[r2SCAN] RuPdO4 (space group #65): heat of formation = -0.84 eV/atom